Computed values

BLYP predicts that Zr2Mn3Al (space group R-3m) (at 5 GPa) has a density of states within about 0.2 eV of the Fermi level of 1.043 states/eV per atom.
MACE-MPA-0 (machine-learned potential) gives Mo2TiZr2N5 (space group R3m) an energy of formation of -1.1 eV per atom.
HSE06 gives AgCuHgSiSe4 (space group I-4) a theoretical smallest direct gap of 0.938 eV and a median energy of the optical transitions of 5.170 eV.
PBEsol gives BaIn4GeSi2 (space group P4/mmm) a volume of 25 Å³ per atom.
r2SCAN+rVV10 predicts that C₆H₁₈Cl₄P₂Si (space group P2₁/c) (remark: doubtful) has a mean electron mass of 2.37 electron masses.
rev-vdW-DF2 gives TaZr2S2Se4 (space group P3m1) a density of states within about 0.2 eV of the Fermi level of 0.410 states/eV per atom.
HSE06+D3(BJ) gives C₁₈H₁₄O₂S₂ (space group P1̄) (under 4 GPa) a theoretical band gap of 1.0 eV.
HSE06 gives CrHfF₆ (space group I4/mmm) (magnetic moments reversed on every other (101) plane) a largest spin moment on one atom of 3.760 μB.
r²SCAN gives Ir₂Co₃Ag (space group P3m1) a density of states within about 0.2 eV of the Fermi level of 0.646 states/eV per atom, a spin polarisation near the Fermi level of -38.67 % and a largest spin moment on one atom of 2.105 μB.
SevenNet-0 (machine-learned potential) predicts that ScPtAu₇ (space group Imm2) has a volume of 18 Å³ per atom.
HSE06 predicts that TaCoNiGa (space group F4̄3m) (remark: doubtful: a missing or small moment may come from starting with too little spin, or none) has a volume of 13 Å³ per atom.
r²SCAN gives LaWO₄ (space group C2/c) (under biaxial strain of -1% in the (010) plane) a lattice constant a of 6.926 Å, a lattice constant b of 11.75 Å, a lattice constant c of 5.071 Å, a density of 7.916 g/cm³, a mean distance to the nearest neighbour of 1.989 Å and a shortest distance from O to its first shell of neighbours of 1.851 Å.